Zr3Ti3GaSb2 [P-62m], Hf substituting for Ti, 11.1% Hf by HSE06 → N(E) within ~0.4 eV of E_F 0.296 states/eV per atom
Al3Ga2AsSb4 [P1, triclinic], Zn_Al (site 2 of 3), 1 in 12 by r2SCAN → a-axis length 4.271 Å, unit-cell parameter b 6.061 Å, c 11.35 Å, ⟨d⟩ from the doped site to its 4 NNs 2.581 Å, relative variation of the volume per atom -0.368 %
MgBiS2Br, (100) film, about 13 Å thick (on the ordered crystal's own axes) by PBEsol → ionisation energy 5.23 eV
Zn4CdMg2O7 [R3m, rhombohedral], neutral V_Zn (site 1 of 4), 42-atom cell, from the pure elements by r²SCAN+D3(BJ) → formation enthalpy 6.41 eV
IrRb4O4 [I4/m, tetragonal], neutral V_O, 36-atom cell by PBEsol (remark: not the ground state) → total magnetic moment per cell 8 μ_B, largest on-site spin moment 1.183 μ_B
In2Ta3Se6 [R32, rhombohedral], (10-11) slab, 5.0 Å film by LDA → N(E) within ~0.2 eV of E_F 0.380 states/eV per atom
CuZr4Se4S4 [I-4m2, tetragonal], O_S, 1 in 8 by HSE06 → N(E) within ~0.4 eV of E_F 0.271 states/eV per atom
NbTa2AsP2 [Amm2, orthorhombic] by PBEsol (remark: without LO-TO splitting) → highest-frequency Γ mode without LO–TO splitting 375 cm-1